DFT results

Compound & Space group & Functional & Result \\
\hline
ZrNb$_4$ & C2/m & r2SCAN meta-GGA & reflectance (450 nm) 53 %; reflectance (550 nm) 52 %; reflectance (633 nm) 58 %; reflectance (650 nm) 60 % \\
KPO3NH3 & P21/c & r2SCAN meta-GGA & elastic constant (C44) 22.1 GPa; elastic constant (C55) 21.4 GPa; elastic constant (C66) 16.2 GPa; elastic constant (C15) 1.5 GPa; elastic constant (C25) 0.7 GPa; elastic constant (C35) 1.1 GPa \\
LaCu$_4$Ga$_8$ & I4/mmm & r2SCAN meta-GGA & reflectance (450 nm) 68 %; reflectance (550 nm) 73 %; reflectance (633 nm) 72 %; reflectance (650 nm) 72 % \\
Ni2FeSbO6 & R3 & r2SCAN+U & hole mass (in the ab plane) 4.8 m_e; hole mass (along c) 48 m_e \\
Mg3Ni2Al & Fd-3m & r2SCAN meta-GGA & field gradient Vzz (Mg) -1.39 ×10²¹ V/m²; field gradient's asymmetry (Mg) 0.58; quadrupole coupling size (Mg) 6.68 MHz; highest NQR line (Mg) 1.90 MHz; field gradient Vzz (Ni) -2.53 ×10²¹ V/m²; field gradient's asymmetry (Ni) 0.00 \\
Sr$_4$CaZn & P4/mmm & r2SCAN meta-GGA & elastic constant (C11) 31.7 GPa; elastic constant (C12) 4.4 GPa; elastic constant (C13) 11.0 GPa; elastic constant (C33) 25.9 GPa; elastic constant (C44) 10.9 GPa; elastic constant (C66) 5.8 GPa \\
Nb$_4$GaC$_2$ & Cmcm & r2SCAN meta-GGA & mean Bader charge (Nb) 1.22 e; mean Bader charge (Ga) -1.10 e; mean Bader charge (C) -1.89 e \\
AgSbO(SeO$_3$)$_2$ & Cmcm & r2SCAN with spin–orbit coupling & valence spin splitting 0.00 meV; valence spin splitting coefficient α 0.00 eV Å; conduction spin splitting 0.00 meV; conduction spin splitting coefficient α 0.00 eV Å \\
Sr$_3$Ga$_4$Al$_2$ & P$\bar{6}$m2 & r2SCAN meta-GGA & mean Bader basin volume (Sr) 21.2 Å³; mean Bader basin volume (Ga) 31.1 Å³; mean Bader basin volume (Al) 22.2 Å³ \\
Sr$_2$CaRhO$_6$ & Fm$\bar{3}$m & HSE06 hybrid DFT & calculated band gap 0.91 eV \\
HfFeRuGa & I$\bar{4}$m2 & r2SCAN meta-GGA & magnetic moment 0.00 μB/atom \\
Cr$_2$PtN & Pmmn & r2SCAN meta-GGA & nearest neighbours (Cr–N) 2.00 Å; nearest neighbours (Cr–Pt) 2.61 Å \\
Sc$_3$Rh$_4$As$_4$ & Immm & r2SCAN meta-GGA & field gradient Vzz (Rh) 3.94 ×10²¹ V/m²; field gradient's asymmetry (Rh) 0.80 \\
Ti$_3$Sb$_2$(PO$_4$)$_6$ & R3 & r2SCAN with spin–orbit coupling & valence spin splitting 0.00 meV; conduction spin splitting 9 meV \\
CuCd$_2$(AsO$_4$)$_2$ & P$\bar{1}$ & r2SCAN+U & formation energy -1.42 eV/atom \\
MgPtCuAl & F-43m & r2SCAN meta-GGA & formation energy -0.65 eV/atom \\
double perovskite Ba$_2$YSbO$_6$ & Fm$\bar{3}$m & r2SCAN meta-GGA & shear modulus 86.3 GPa; Young's modulus 216 GPa; Poisson ratio 0.25; density 6.44 g/cm³; hydrostatic bulk modulus 144 GPa; universal anisotropy index 0.11 \\
Cs$_2$AgHCl$_6$ & P4$_2$/mnm & HSE06 hybrid DFT & calculated least direct gap 1.94 eV; calculated band gap with spin-orbit coupling 1.93 eV \\
Ti$_6$NbMn$_2$ & C2/m & r2SCAN meta-GGA & states at the Fermi level 1.05 per eV per atom \\
Zr$_3$CoIr$_2$Ga$_2$Al & Amm2 & r2SCAN meta-GGA & states at the Fermi level per eV per atom of its element (Zr 4d) 0.55; states at the Fermi level per eV per atom of its element (Co 3d) 0.44; states at the Fermi level per eV per atom of its element (Ir 5d) 0.37; states at the Fermi level per eV per atom of its element (Ga 4s) 0.013; states at the Fermi level per eV per atom of its element (Ga 4p) 0.34; states at the Fermi level per eV per atom of its element (Al 3p) 0.34 \\
Na$_4$OsH$_6$ & R$\bar{3}$c & r2SCAN with spin–orbit coupling & valence spin splitting 0.00 meV; valence spin splitting coefficient α 0.00 eV Å; conduction spin splitting 0.00 meV; conduction spin splitting coefficient α 0.00 eV Å \\
K4Y3US8 & R-3m & r2SCAN+rVV10 & calculated band gap 0.23 eV \\
Te$_2$O$_3$F$_2$ & P$\bar{1}$ & r2SCAN with spin–orbit coupling & valence spin splitting 0.00 meV; valence spin splitting coefficient α 0.00 eV Å; conduction spin splitting 0.00 meV; conduction spin splitting coefficient α 0.00 eV Å \\
Sc$_3$OsAl$_3$Si$_2$ & P$\bar{6}$2m & r2SCAN meta-GGA & quadrupole coupling size (Al) 10.8 MHz; highest NQR line (Al) 3.04 MHz; field gradient Vzz (Si) -1.39 ×10²¹ V/m²; field gradient's asymmetry (Si) 0.00 \\